formula; symmetry; theory; magnetic moment [μB/atom]
manganese hexafluorozirconate; P63/mmc; r2SCAN; 0.00
NaSiBO4; P63; r2SCAN; 0.00
Cs2TlScF6; P21/c; r2SCAN; 0.00
arsenic trioxide; Pc; r²SCAN+D4; 0.00
low carnegieite (NaAlSiO4); -; r2SCAN; 0.00
AgCu2PS4; Pmn21; r2SCAN; 0.00
magnesium hydrogen sulfate; C2/c; HSE06+D3; 0.00
K2Cu2TiS4; C222; r²SCAN+rVV10; 0.00
Mn3Cr2F12; R-3; r²SCAN+U; 0.00
Lu2Fe3Co; P63/mmc; r2SCAN; 1.19
Y2GeI2; P-3m1; r²SCAN+rVV10; 0.00
Li2Se; P63/mmc; r²SCAN+D4; 0.00